Computed values

Trihydrido(trimethylamine)aluminium adsorbed on a full inhibitor layer of aniline (bound by aniline → C6H6N* + ½ H2; 4.5 per nm²) on clean TiN(100) (1.78 nm² slab cell, gas phase at 10 Pa) was studied in transition-state theory on optB88-vdW//r2SCAN+rVV10 (remark: not checked against measurements; its electronic state is in doubt; with estimated vibrations), where its log10 of the equilibrium fractional coverage by the intact molecule, ignoring reactions (250 °C) equals -8.8.
Within rev-vdW-DF2//r2SCAN+rVV10, MoO2Cl2 adsorbed on a full inhibitor layer of bis(dimethylamino)dimethylsilane (bound by SiMe2(NMe2)2 + H* → SiC4H12N* + C2H7N; 1.7 per nm²) on OH-terminated amorphous HfO$_{2}$ (6.7 OH nm⁻²) (1.19 nm² periodic slab model) (remark: not checked against measurements; includes a rearrangement of the surface; one patch of a glass that a learned potential made) is found to have a molecular adsorption energy (negative if bound) of -1.36 eV.
Within r2SCAN+rVV10, the reaction AlMe2(OiPr) → AlMe(OiPr)* + Me* (AlMe2(OiPr) = isopropoxodimethylaluminium) at a full inhibitor layer of butanethiol (bound by BuSH → C4H9S* + ½ H2; 6.1 per nm²) on bare W(110) (1.48 nm² cell) (remark: not checked against measurements; a higher saddle may lie on the way; from a constrained structure, not a true saddle; the inhibitors move aside, over an unknown barrier) is found to have a transition-state energy (relative to the separated reactants) of 2.61 eV, an activation barrier (from the adsorbed state) of 2.98 eV and a shift of the transition-state energy by the inhibitor (inhibited less uninhibited surface, each at its best site) of 5.60 eV.
The reaction O-H* + Mn(iPr-amd)2 → O-Mn(iPr-amd)* + HiPr-amd (Mn(iPr-amd)2 = bis(N,N'-diisopropylacetamidinato)manganese) at a full inhibitor layer of (dimethylamino)trimethylsilane (bound by SiMe3(NMe2) + H* → SiC3H9* + C2H7N; 2.8 per nm²), less one molecule per cell, on OH-terminated amorphous SiO$_{2}$ (4.1 OH nm⁻²) (1.45 nm² periodic slab model) was studied in HSE06-D3(BJ)//r2SCAN+rVV10 (remark: not checked against measurements; one patch of a glass that a learned potential made; the slab has a lower form), where its transition-state energy (relative to the separated reactants) equals -0.27 eV, its reaction energy (from the separated reactants to the adsorbed products) equals -1.07 eV and its reaction energy (from the separated reactants to the separated products) equals -0.35 eV.
Within transition-state theory on rev-vdW-DF2//r2SCAN+rVV10, the reaction [C4H9S]* + Ta(NtBu)(NMe2)3 → NMe2* + [C4H9S]Ta(NtBu)(NMe2)2 (Ta(NtBu)(NMe2)3 = (tert-butylimido)tris(dimethylamido)tantalum) at a full inhibitor layer of butanethiol (bound by BuSH → C4H9S* + ½ H2; 5.7 per nm²) on clean Ru(0001) (1.57 nm² slab cell, gas phase at 10 Pa) (remark: not checked against measurements; a surface atom is drawn up, over an unknown barrier; from a constrained structure, not a true saddle; with estimated vibrations) is found to have a log10 of the rate constant of the reaction from the adsorbed state in s⁻¹ (250 °C) of -78.7.
The reaction Ru(chd)(CO)2* + H2 → Ru(chd)(CO)(H2)* + CO on amorphous MoO3 with 4.1 OH per nm² (a model of molybdenum's native oxide), carrying the product of Ru(chd)(CO)3 → Ru(chd)(CO)2* + CO (1.46 nm² slab cell, gas phase at 10 Pa) was studied in transition-state theory on optB88-vdW//r2SCAN+rVV10 (remark: not checked against measurements; an approximate top, which may be no true saddle; one patch of a glass that a learned potential made; the precursor's own reaction is doubtful; with estimated vibrations), where its log10 of the net rate per site in s⁻¹, ignoring competing reactions (150 °C) equals -14.6, its log10 of the net rate per site in s⁻¹, ignoring competing reactions (250 °C) equals -11.3, its log10 of the net rate per site in s⁻¹, ignoring competing reactions (350 °C) equals -9.1 and its log10 of the net rate per site in s⁻¹, ignoring competing reactions (450 °C) equals -7.5.
(benzene)(1,3-cyclohexadiene)ruthenium adsorbed on a full inhibitor layer of aniline (bound by aniline → C6H6N* + ½ H2; 5.4 per nm²) on clean Cu(111) (1.48 nm² periodic slab model) was studied in transition-state theory on optB88-vdW//r2SCAN+rVV10 (remark: not checked against measurements; with estimated vibrations), where its log10 of the rate constant of molecular desorption in s⁻¹ (150 °C) equals 11.9.